DFT results

crystal; case; functional; remark; ⁷¹Ga quadrupole coupling constant (C_Q) [MHz]
reduced-density amorphous InGaZnO4 (ρ = 5.53 g cm⁻³); Ga atom (bonded to 4 O at 1.78 to 1.88 Å), no defects, quench #3; HSE06 on r²SCAN geometries; "such values missed their lab check; a learned potential made the glass; the sign means little, as η is near 1"; 24.1